Calculated properties

Q: What does HISS give for Mg_In-H complex near the a-HfO$_{2}$/a-In$_{2}$O$_{3}$ interface (3.0 Å into the amorphous In2O3 from interface 1) (remark: one site in one model; includes a wider rearrangement of the stack; its depth differs with its charge; not checked against measurements)?
A: The passivation reaction energy at the midgap Fermi level of amorphous In$_{2}$O$_{3}$, chemical potential set by H$_{2}$ molecules (negative if exothermic) is -3.17 eV.

Q: What does B2GP-PLYP-D3(BJ)//ωB97X-D3(BJ) give for the gas-phase dissociative electron attachment e⁻ + GeMe3(CF3) → GeMe3⁻ + CF3 (remark: not checked against measurements)?
A: The thermodynamic energy threshold E$_{thr}$ at 0 K is 2.36 eV.